Task: estimate the r²SCAN on HSE06 geometries result for the Ag_Ga defect in beta-gallia (charge +1, spin 1/2, on the Ga site with 6 O at a mean 2.00 Å, about C1 symmetry, nucleus: Ag with 6 O at 1.98 to 2.22 Å, part of the defect, 2.15 Å from the atom with the most spin) (remark: transition-metal guests' couplings missed their lab check; the orbital term is left out, and may be large).
Answer: axial component b of the ¹⁰⁷Ag hyperfine tensor (A_∥ = A_iso + 2b) -21.0 MHz